We ran HSE06 on r2SCAN+rVV10 geometries on the polar Pca2₁ phase of ZrO₂ with 6.25 cat.% Ba and 12.5 cat.% Nb (fully relaxed, one Zr₂₆Nb₄Ba₂O₆₄ SQS, uniform switching through the tetragonal P4_2/nmc structure) (remark: not checked against measurements) and found that its polarization reversal barrier is 21.1 meV per formula unit.
When a silver-on-hafnium substitution in ordered Hf₀.₅Zr₀.₅O₂ (Pc) (M_tot = 1 μ_B at q = 0, M_tot = 0 μ_B at q = -1) is calculated with DD-r2SCAN (remark: such values missed their lab check), the emission linewidth at 0 K for electron capture by the 0 charge state is 0.63 eV.
We ran GGA-PBEsol on Sn located at the Σ5 (001) twist grain boundary of fcc Rh (one solute per 0.72 nm² of boundary area) (remark: only its sign in r2SCAN was checked against measurements) and found that its ΔW_sep per solute atom (Rice-Wang), solute at the most stable site of either fracture surface, negative for embrittlement is -0.99 eV.
We ran PBEsol ΔSCF on r2SCAN+rVV10 geometries on an F atom (bonded to Hf of the surface) of reacted ClF3 (split into ClF (on O) and 2 × F (on Hf)) on pristine (1̄11) facet of m-HfO₂ (coverage = 0.76/nm2) (remark: not checked against measurements; other products may be lower) and found that its F 1s core-level shift vs. the mean of the 3 F atoms bonded to Cl in gas-phase ClF₃ is -3.36 eV.
We ran r2SCAN+rVV10 on the band of the bend of OH bonded to Ga and In (mixed with the antisymmetric deformation of SiH3 bonded to O; the higher in wavenumber of 2 such; 2 modes per cell) at the reacting site before the step O-H* + O-SiH3* → (O)2SiH2* + H2 (earlier: SiH3(NiPr2) binds at O-H and loses NiPr2 as HNiPr2) on amorphous InGaZnO₄ surface model (OH coverage = 6.9 nm⁻²) (1.2 nm² surface cell) (remark: one small patch, and a learned potential made the glass) and found that its fraction of the band's vibrational character from the assigned motion is 44 %.
When the band of the skeletal bend at CH bonded to two C and Ru (the higher in wavenumber of 2 such; one mode per cell) at the reacting site after the step Ru(EtCp)2 → C14H17Ru* + H* (Ru(EtCp)2 dissociates at a C-H bond of an ethyl's CH3) on pristine Ir(111) slab (1.0 nm² surface cell) is calculated with rev-vdW-DF2 (remark: not checked against measurements; the product may have lower forms), the IR band intensity per simulation cell (electric field along the surface normal) is 0.1 km/mol.
We ran PBEsol on r2SCAN+rVV10 geometries on an unsupported 6-cation-layer (111) slab cleaved from ferroelectric o-ZrO₂ (Pca21) (P ∥ c, 1 × (OH⁻ at +P, H⁺ at −P), 1 Sr_Zr + 1 V_O per 46 Å² cell, dopants in the −P surface cation layer) (remark: the same calculation in r2SCAN+rVV10 missed its lab check; includes a lasting rearrangement of the host; the doped film is only metastable with the dopants in the middle) and found that its strontium segregation energy relative to the mid-slab position, negative values favorable is -2.256 eV per Sr.
We ran HSE06+D3(BJ)//r2SCAN+rVV10 on Ta_2 supported on non-terminated Si(100) with a p(2×2) buckled-dimer structure (lowest-energy structure found, unreacted with the surface) (remark: the same calculation in r2SCAN+rVV10 missed its lab check; may include a change of the surface itself; the intact adatom is only metastable; rests on an intact structure that is metastable against reacting with the surface) and found that its island binding energy per atom with respect to well-separated adatoms (> 0 if bound) is -0.08 eV and its energy to remove one atom from the cluster as an isolated adatom is -0.16 eV.
When a Cl atom (bonded to Zr, and to Ge of the surface) of intact adsorbed ZrCl4 on adsorbate-free Ge(100) with buckled Ge-Ge dimers in a p(2×2) arrangement (coverage = 0.78/nm2) is calculated with r2SCAN+rVV10, the d(Cl–Zr) is 2.51 Å, the bond length between adsorbate Cl and surface Ge is 2.50 Å and the z coordinate relative to the highest non-hydrogen atom of the slab without adsorbate is 1.6 Å.
When an In atom (bonded to 5 O; 3.65 Å from the defect) at an O vacancy (charge +2; the missing O was bonded to 2 In and 2 Zn; nearest metals In at 2.2 Å, Zn at 2.3 Å, Zn at 2.5 Å, In at 2.7 Å and Zn at 2.9 Å) in amorphous In-Zn oxide (In:Zn = 1:1) is calculated with LAK on r2SCAN geometries (remark: such values missed their lab check, which had only other elements; a learned potential made the glass; includes a lasting rearrangement of the glass), the ¹¹⁵In quadrupole coupling C_Q (eQV_zz/h) is 340 MHz.
When a Ge atom (bonded to 3 Si at 2.40 to 2.67 Å and 1 Ge at 2.52 Å; 2.1 Å from the defect's centre; 6.0 Å into the Si0.5Ge0.5 from the interface) at a Ge vacancy (charge -2; 4.9 Å into the Si0.5Ge0.5 from the interface) in a stack of Si₀.₅Ge₀.₅ biaxially strained to match the underlying Si(001) substrate is calculated with r2SCAN ΔSCF on HSE06 geometries (remark: atoms' shifts narrowly missed their lab check; one small model of the interface), the Ge 2p chemical shift relative to the same atom in the absence of the defect is -0.89 eV.
When Sn on the Ti site at the (113) twin boundary in C54 TiSi₂ (Ti replaced by the solute 2.0 Å from the plane of the boundary, one solute every 0.72 nm², axes a, b, c in order of increasing length) is calculated with r2SCAN meta-GGA (remark: not checked against measurements), the segregation energy relative to a substitutional site in bulk TiSi₂ (negative = favorable segregation) is -0.51 eV.
When interstitial titanium in c-boron phosphide (defect conc. 1E20/cm3, q = +1, 3 unpaired e⁻, excl. free-carrier scattering) is calculated with HSE06 (partly with r2SCAN force constants) + T-matrix and Boltzmann transport (remark: the same calculation in r2SCAN missed its lab check on dopants that give free carriers; leaves out scattering by the defect's spin or reorientation), the average phonon-defect scattering rate at 1.5 THz is 0.12 ns⁻¹, the average phonon-defect scattering rate at 2 THz is 0.39 ns⁻¹, the average phonon-defect scattering rate at 3 THz is 2.2 ns⁻¹, the average phonon-defect scattering rate at 4 THz is 7.9 ns⁻¹, the average phonon-defect scattering rate at 6 THz is 62 ns⁻¹ and the average phonon-defect scattering rate at 8 THz is 180 ns⁻¹.
We ran HSE06 on r2SCAN geometries on a Ga atom (bonded to 4 O at 1.80 to 1.89 Å) (the 3rd highest in coupling of 3 such) in amorphous In-Ga-Zn oxide (In:Ga:Zn = 1:1:2) (defect-free, quenched sample 8) (remark: such values missed their lab check; a learned potential made the glass) and found that its ⁷¹Ga quadrupolar coupling constant C_Q is -20.1 MHz.
We ran PBEsol on r2SCAN+rVV10 geometries on a w-Ga₀.₆₇Sc₀.₃₃N(0001) capacitor (Ir(111) electrodes, shorted, V = 0) (thickness 8 cation planes, cation-ordered alloy (zigzag chains of the less abundant cation), fcc-Ir strained in plane to the ferroelectric, atomically sharp interfaces, monodomain) (remark: the same calculation in r2SCAN+rVV10 missed its lab check; includes any change in the interface's bonding) and found that its Φ_n(P away from electrode) − Φ_n(P toward electrode) is -0.47 eV.
We ran r2SCAN with a full core hole on an O atom (neighbours Ga at 1.84 Å (which has 5 O), In at 2.16 Å (6 O), In at 2.30 Å (6 O)) in amorphous ternary oxide containing indium and gallium in a mole ratio of 1 to 2 (quenched, defect-free, sample ID 4, 1 eV broadening applied, energy calibrant: measured ZnO peak) (remark: such values missed their lab check; a learned potential made the glass) and found that its O K-edge onset energy (σ = 0.25 Mb) is 531.72 eV, its O K-edge XAS centroid (528–548 eV) is 538.21 eV, its position of the 1st of 2 absorption peaks at the O K edge is 533.5 eV and its hν at the 2nd of 2 O K-edge absorption maxima is 537.0 eV.